DFT results

GGA-PBE run on ordered Sr0.5Ca0.5O [Pnma] finished: hole effective mass m_h* harmonically averaged over directions = 1.330 m_0
DFT-LDA run on Nb2MnCoSb2 [R3m] (remark: doubtful: the gap is so narrow that the bands may be inverted) finished: hole effective mass m_h* harmonically averaged over directions = 0.613 m_0
rev-vdW-DF2 run on P2O3 [Fd-3m] (remark: doubtful) finished: hole effective mass m_h* harmonically averaged over directions = 4.331 m_0
rSCAN run on LaAlO3 [P3m1] finished: hole effective mass m_h* harmonically averaged over directions = 1.171 m_0
GGA-PBE run on AlNbO4 [P-4m2] (remark: doubtful) finished: hole effective mass m_h* harmonically averaged over directions = 1.068 m_0
GGA-PBE run on ordered In0.5Al0.5P0.5As0.5 [Pmm2], +2% [100] uniaxial strain, lateral dimensions fixed finished: hole effective mass m_h* harmonically averaged over directions = 0.179 m_0
GGA-PBEsol run on PbHfO2S [P4/mmm], cell parameters taken from BaHfO2S (remark: doubtful) finished: hole effective mass m_h* harmonically averaged over directions = 0.384 m_0
GGA-PBEsol run on 19H-SiC, under biaxial strain of +2.25% in the (11-20) plane, other dimensions fixed finished: hole effective mass m_h* harmonically averaged over directions = 0.700 m_0, energy relative to the unstrained structure = 18.00 meV per atom, mean in-plane stress σ_∥ (positive = tensile) = 11.94 GPa [experimental value: unstrained SiC (phase not stated): hole mass 1 m_e]
GGA-PBE run on ZnWO4 [P2/c], +1% (100) biaxial strain (remark: doubtful) finished: hole effective mass m_h* harmonically averaged over directions = 1.998 m_0
PBEsol+D3(BJ) run on ordered InGa0.5Al0.5O3 [P-6m2], [0001] axis strained uniaxially by +0.8% (remark: doubtful) finished: hole effective mass m_h* harmonically averaged over directions = 1.892 m_0
GLLB-SC run on W2MoSe6, sheet finished: hole effective mass m_h* harmonically averaged over directions = 0.492 m_0
rev-vdW-DF2 run on rock-salt SrSe [Fm-3m] finished: hole effective mass m_h* harmonically averaged over directions = 0.401 m_0
r²SCAN run on SnMgO2 [P21/m] finished: hole effective mass m_h* harmonically averaged over directions = 1.259 m_0
GGA-PBEsol run on ordered W0.5Mo0.5O3 [Cmm2], Cmm2 configuration 1 as starting geometry (remark: doubtful) finished: hole effective mass m_h* harmonically averaged over directions = 1.779 m_0
GGA-PBEsol run on Na2CoAlO4 [C2/m] finished: hole effective mass m_h* harmonically averaged over directions = 4.767 m_0, modulus of rigidity (Hill average) = 98.11 GPa, E_Hill = 240.5 GPa, Poisson's ratio from the Hill-averaged bulk and shear moduli = 0.226, longitudinal sound speed in the polycrystalline material = 7.988 km/s
PBEsol+D3 run on InB5N3P3 [Amm2] finished: hole effective mass m_h* harmonically averaged over directions = 0.126 m_0